We ran HSE06 on tetragonal (P42/nmc) ZrO2 with Sn on 6.25% of the cation sites (stress-free, one quasi-random Zr30Sn2O64 cell) (remark: not checked against measurements) and found that its calculated band gap (counting any defect levels) is 5.8 eV.

When the gas-phase reaction Ir(Me-amd)(C2H4)2 → Ir(C2H4)2 + Me-amd (Me-amd: N,N'-dimethylacetamidinato) is calculated with ωB97M-V//PBE0-D3(BJ) (remark: not checked against measurements; unsure, as CCSD(T) disagrees), the enthalpy of bond dissociation at 298 K is 322.8 kJ mol⁻¹, the ΔGr at 298 K and 1 bar is 266 kJ mol⁻¹, the ΔGr at 500 K and 1 bar is 225 kJ mol⁻¹ and the ΔGr at 700 K and 1 bar is 184 kJ mol⁻¹.

We ran r²SCAN-D4//ωB97X-D3(BJ) on the gas-phase dissociative electron attachment e⁻ + Sn(CH2tBu)Cl3 → SnCl3 + CH2tBu⁻ (remark: not checked against measurements) and found that its 0 K thermochemical threshold energy is 2.61 eV.

When splitting of Ru(PF2)2(PF3)* into co-products Ru(PF2)2* and PF3* on the (0001) face of ruthenium is calculated with harmonic transition-state theory on RPBE//rev-vdW-DF2, the log10(k_rev/s⁻¹) at 300 °C, per site at unit coverages is 7.9.

We ran r²SCAN+rVV10 on Ti on W(100) in pseudomorphic registry (remark: this method missed its lab check on wetting; the slab's magnetism may be an artefact) and found that its wetting energy per atom for monolayer 1 (relative to unstrained bulk metal, negative if wetting is favorable) is -1.75 eV, its formation energy per atom of monolayer 2 relative to the unstrained bulk metal is 0.02 eV, its formation energy per atom of monolayer 3 relative to the unstrained bulk metal is 0.09 eV, its Δγ for the first monolayer, bulk-metal reference is -2.80 J/m^2, its −E_ads per atom for the first monolayer, relative to free atoms (positive = bound) is 6.62 eV and its subsurface burial energy of the first monolayer, per atom (negative if burial is favored) is 1.63 eV.

When a Ga atom (bonded to 4 O; 3.83 Å from the defect) at interstitial H (charge +1; as a hydroxyl; nearest metals In at 2.4 Å, In at 2.5 Å, Ga at 2.6 Å, In at 2.8 Å and In at 3.0 Å) in amorphous In-Ga-Zn oxide (In:Ga:Zn = 2:1:1) is calculated with LAK on r²SCAN geometries (remark: such values missed their lab check; a learned potential made the glass), the quadrupole interaction constant C_Q of the ⁷¹Ga nucleus is 18.0 MHz.

We ran PBEsol ΔSCF on r²SCAN+rVV10 geometries on an N atom (bonded to 2 C and Zr, and to Mg of the surface; one of 3 alike) of intact adsorbed Zr(NEtMe)4 on clean MgO(100) (θ = 0.71 nm⁻²) (remark: its lab check passed, but had no case like this) and found that its N 1s XPS binding energy referred to the vacuum level of the surface before adsorption and calibrated to a single measured peak is 402.46 eV.

When the gas-phase dissociative electron attachment e⁻ + BuPO3H2 → CH3CH2CH2CH2P(O)OH⁻ + OH (parent molecule: butylphosphonic acid) is calculated with ωB97M-V//ωB97X-D3(BJ) (remark: not checked against measurements), the 0 K thermochemical threshold energy is 3.21 eV.

When the gas-phase reaction Sc(SiMe3)3 → Sc(SiMe3)2 + SiMe3 is calculated with PBE0-D3(BJ) (remark: not checked against measurements), the enthalpy of bond dissociation at 298 K is 205.8 kJ mol⁻¹ and the ΔS of reaction at T = 298 K and p = 1 bar is 185 J/(mol K).

When the complex formed by O-site C and the H interstitial in m-ZrO2 (charge +1, at a 3-fold site of O, C1 symmetry, atom: the defect's C, with 1 H, 1 O and 3 Zr as neighbours) is calculated with r2SCAN, the maximum eigenvalue of the atom's 3×3 on-site Hessian block (all other atoms frozen) is 41.3 eV/Å², the on-site IFC (intermediate axis, other atoms fixed) is 24.9 eV/Å² and the lowest eigenvalue of the single-atom Hessian (all other atoms frozen) is 10.7 eV/Å².

We ran r²SCAN with HSE06 band edges on Hf-site Cu in HfZrO4 (P-1) (ordered alloy) (remark: this method missed its lab check) and found that its minimum stable charge q_min is -3 e.

We ran r2SCAN on Gd/Si co-doped ZrO2 (12.5/6.25 cat.%, antipolar o-phase, Pbca) with 3.12% of its O sites vacant for charge balance (fully relaxed, single Zr26Gd4Si2O62 SQS) (remark: not checked against measurements; the polar phase is strongly distorted) and found that its relative energy (polar Pca2_1 phase = 0) is 1.2 meV per formula unit.

We ran RPBE ΔSCF on r²SCAN+rVV10 geometries on a Br atom (bonded to Si of the surface; one of 2 alike) of reacted Br2 (split into 2 × Br (on Si)) on pristine NiSi(010) in the Pnma setting with b as the smallest lattice parameter (θ = 0.89 nm⁻²) (remark: its lab check passed, but had no case like this; the thin slab distorts; the surface is metastable, as it has a lower form; other products may be lower) and found that its EB(Br 3d5/2) (EF = 0, calibrated to one experimental line) is 68.85 eV.

When α-PbO2-type TiO2 with 1 Ba for Ti and 1 O vacancy in 8 formula units (lowest arrangement found, stress-free) is calculated with LDA (remark: the same calculation in r2SCAN+rVV10 missed its lab check; the rutile cell is partly reconstructed; the α-PbO2-type cell is probably only metastable; the α-PbO2-type cell is partly reconstructed; these methods wrongly put other TiO2 phases below rutile; the α-PbO2-type cell's phonons weren't tested), the relative phase energy E − E(rutile) is -162.9 meV per formula unit.

When an O atom (bonded to 2 Ga and 2 Zn at 1.87 to 2.17 Å) in a-InGaZnO (In:Ga:Zn = 1:2:1) (non-defective cell, melt-quench realization 2) is calculated with r²SCAN with semicore states (remark: such values missed their lab check; a learned potential made the glass), the ¹⁷O C_Q is 3.10 MHz.

When the protonolysis reaction AlCl3(g) + CH3OH(g) → Al(CH3O)Cl2(g) + HCl(g) is calculated with collision-limit rate theory on ωB97M-V//ωB97X-D3(BJ) (remark: this method missed its lab check on rates; no saddle was found, and the real rate may be far lower; the pair may be trapped as a complex), the log10 per-collision reaction probability (upper bound, 100 °C, high-pressure limit) is -2.1, the log10 per-collision reaction probability (upper bound, 200 °C, high-pressure limit) is -1.8, the log10 per-collision reaction probability (upper bound, 300 °C, high-pressure limit) is -1.5 and the log10 per-collision reaction probability (upper bound, 400 °C, high-pressure limit) is -1.4.

When the reaction P-O + H2O → P-OH + H-O of one molecule with one P-O bond in phosphosilicate glass with one P to eight Si (modelled as Si32P4O74) (at one 1.58 Å bond picked for a low transition state and for a low product, with the attacked P bonded to 4 O, and the leaving O to 1 P and 1 Si at an angle of 147° to the bond) is calculated with transition-state theory on r²SCAN+rVV10 (remark: not checked against measurements; the glass is a bond-switching model; the highest of 2 saddles; the H passes by way of another atom; a higher saddle may lie on the way; no tunnelling or back reaction), the base-10 logarithm of the ZPE-inclusive rate prefactor in s⁻¹ at 900 °C is 12.8.

We ran PBEsol on the (21-30)-oriented 180° domain wall in ZnSe with the wurtzite structure (an IDB* broken by a kink at every 2.5 cells, which steps forward by shifting these kinks along, with both directions across the polar axis strained by +3%) (remark: not checked against measurements) and found that its EDW is 116.7 mJ/m², its areal energy barrier for rigid domain-wall motion by one step is 71.7 mJ/m² and its polarization jump across the domain wall is 110.0 μC cm⁻².

We ran B3LYP-D4/C-PCM with no outer waters on aqueous [In(OH)3(H2O)3] (octahedral, singlet) and found that its smallest In–O bond length to a hydroxido ligand is 2.082 Å, its longest In–OH bond length is 2.106 Å, its shortest In–OH2 bond length is 2.360 Å and its greatest indium–oxygen bond length to an aqua ligand is 2.403 Å.

We ran LC-ωPBE-D3(BJ)/SMD//B3LYP-D4 with no outer waters on the aqueous conversion of [RuOF4(H2O)] (octahedral, triplet) to [RuOF4] (square pyramidal, singlet) (balanced by liquid water) (remark: not checked against measurements) and found that its standard ΔG at 25 °C is 7.2 kJ mol⁻¹.

We ran r2SCAN on the I2-type BSF on (0001) in Si (P63/mmc) (repeat distance 51 Å) (remark: not checked against measurements; a shift away from the gap comes only from the repetition) and found that its calculated bandgap narrowing is -0.019 eV, its ΔE_VBM (E_VBM minus that of the perfect crystal) is -0.018 eV and its CBM shift relative to the perfect crystal is 0.001 eV.

When water-induced Si–F scission in Si(OH)F2-F under aqueous conditions (+3 explicit H2O, pure H2O, associative) is calculated with DLPNO-CCSD(T)/CBS//B3LYP-D4 plus ωB97M-V/SMD solvation (remark: this method missed its lab check), the ΔGRC relative to isolated reactants (T = 25 °C) is 13.0 kJ mol⁻¹, the G_rel of the 1st TS (forming Si–O bond, 25 °C, zero at separated reactants) is 27.4 kJ mol⁻¹, the free-energy difference at 25 °C (first intermediate, an adduct, minus separated reactants) is 13.7 kJ mol⁻¹, the ΔG(IM2) relative to isolated reactants (adduct, T = 25 °C) is 20.7 kJ mol⁻¹, the ΔG(separated reactants → Si-F cleavage TS3) at 25 °C is 45.3 kJ mol⁻¹ and the ΔG(separated reactants → product complex) at 25 °C is 23.9 kJ mol⁻¹.

We ran DD-PBE0 on HSE06 geometries on In-site Fe in bixbyite In2O3 (Ia-3) (charge 0, spin 5/2, on the In site with 6 O at a mean 2.19 Å, about C2 symmetry, nucleus: O with 1 Fe at 2.09 Å and 3 In at 2.16 to 2.24 Å, 2.09 Å from the atom with the most spin, mean of 2 alike) and found that its ¹⁷O Fermi contact term is -10.9 MHz, its axial component of the ¹⁷O hyperfine tensor, (A∥ − A_iso)/2 is -2.79 MHz, its ¹⁷O nuclear quadrupole coupling e²Qq/h is 1.85 MHz and its spin-up minus spin-down electron count in the atom's Voronoi cell is 0.107 electrons.

We ran HSE06-D3(BJ)//r²SCAN+rVV10 on the etch step *HfF5 + *O + HF(g) + H2O(g) → *HfF5-F + *O-H + H2O(g) (HF splitting its H-F bond over HfF5 and O, with H2O as the proton's relay) on fluorinated (-111) facet of m-HfO2 carrying 18.3 F per square nanometre (1.31 nm^2 surface supercell) (remark: not checked against measurements; a barrierless path may exist; a higher saddle may lie on the way; other bonds change too; the saddle covers only a later part of the step; the saddle may be that of another motion; the surface is metastable, as it has a lower form) and found that its activation barrier relative to the initial state is 1.39 eV, its TS energy relative to separated reactants is -0.48 eV and its highest overall barrier between any state and a later state, with the desorption step counted is 2.14 eV.

When Fe adatom on a free-standing 1H-MoSe2 monolayer containing a single top-layer Se vacancy (where the adatom comes to rest from above, 2D periodic sheet model with 80 atoms) is calculated with r²SCAN+rVV10, the HOMO level, with the atom-side vacuum level as zero is -4.73 eV and the LUMO energy relative to the vacuum level on the atom's side is -4.33 eV.

We ran HSE06-D3(BJ)//r²SCAN+rVV10 on the etch step *Ga + *AsH2 + HF(g) → *Ga-F + AsH3(g) (HF turning AsH2 into AsH3; once the site has reacted with 1 HF) on GaAs(110), with one OH on each top Ga and one H on each top As (1.35 nm^2 surface supercell) (remark: not checked against measurements; the surface is metastable, as it has a lower form) and found that its initial-state adsorption energy E_ads (negative values indicate binding) is -0.90 eV.

We ran r²SCAN+rVV10 on one H2O molecule in OSG network (SiCOH) of composition Si22C22O33H66 with as many CH3 groups as silicon atoms (transition state with closest guest–host pair H···O at 1.94 Å, in one cell's bottleneck centred 1.62 Å from the nearest atom of the glass without the guest) (remark: the glass is a bond-switching model) and found that its total Bader charge of the molecule is -0.02 e, its maximum intramolecular bond distance is 0.975 Å, its maximum host-atom displacement is 0.80 Å and its deformation energy of the glass is 0.18 eV.

We ran optB88-vdW//rev-vdW-DF2 on adsorbed layer of B atoms on Ni(111) (cell cross-section 0.85 nm^2) (remark: not checked against measurements; the surface itself rearranges; at best metastable in rev-vdW-DF2; may be far too high, as forms that rebuild the surface were set aside; the thin slab's top layer has slid) and found that its adlayer formation energy per adsorbate at 11.8/nm², with gaseous BH3 and H2 as reference states is -1.15 eV and its adlayer formation energy per adsorbate at 14.2/nm², with gaseous BH3 and H2 as reference states is -1.09 eV.

We ran RPBE//rev-vdW-DF2 on Sc2C3 (I-43d) (remark: not checked against measurements; has imaginary modes) and found that its E_f is -0.3 eV atom⁻¹.

We ran rev-vdW-DF2 on the elementary step Si3H8* + * → SiH3SiHSiH3* + H* on Mo3Si(110) with Si termination (remark: it probably has a faster way to split) and found that its length of the breaking Si-H bond in the transition state is 2.11 Å, its transition-state imaginary-mode wavenumber with immobile slab atoms, sign dropped is 414 1/cm, its net atomic Bader charges summed over the adsorbate in the transition state is -0.54 e and its ΔZPE‡ (forward) is -0.07 eV.

When oxygen vacancy (V_O) in amorphous gallium zinc oxide with Ga:Zn = 2:1 (model 4 (168 atoms/cell), Fermi level at EC, reservoir ½O2) is calculated with r2SCAN (remark: a learned potential made the glass; not checked against measurements), the lowest defect formation energy over all sites, charge state +2 is 3.15 eV and the lowest defect formation energy over all sites, charge state 0 is 2.98 eV.

We ran r²SCAN on r²SCAN+rVV10 geometries on one CH4 molecule in porous methylated silica glass (SiCOH) containing two CH3 groups per three Si (modeled by Si27C18O45H54) (closest guest–host pair H···H at 2.90 Å, in one cell's bottleneck centred 3.16 Å from the nearest atom of the glass without the guest) (remark: not checked against measurements; the glass is a bond-switching model) and found that its percolation barrier for permeation through the glass, measured from the free gas is -0.04 eV and its diffusion barrier (highest point on the lowest-barrier path through the glass, relative to the lowest-energy site) is 0.00 eV.